Formula  Case  Method  Remark  Zn 1s BE shift (initial state only) vs. mean Zn BE of the defect-free film [eV]  Zn 1s binding energy shift in the initial-state approximation, relative to the same atom without the defect [eV]
glassy InGaZnO$_{4}$  Zn atom (neighbours O at 1.95, 1.99, 2.04 and 2.09 Å; nearest metal Ga at 2.78 Å; 2.13 Å from the defect) at an O vacancy (charge +2; the missing O was bonded to 1 Ga and 3 Zn; nearest metals Zn at 2.1 Å, Zn at 2.6 Å, Zn at 2.7 Å, Ga at 2.9 Å and In at 3.5 Å)  DFT-r2SCAN  not checked against measurements; a learned potential made the glass; without the cell's charged background, about 0.2 eV higher per unit of positive charge; with the core hole its sign may differ  0.69  0.49